Calculated properties

1. C4H12Cl2CoN20 (space group P4nc), pressure: 8 GPa: PBEsol net moment 0.03 μB per atom
2. CuMnO2 (space group P-1), +2% biaxial strain in the (001) plane, other dimensions held: r2SCAN net moment 0.00 μB per atom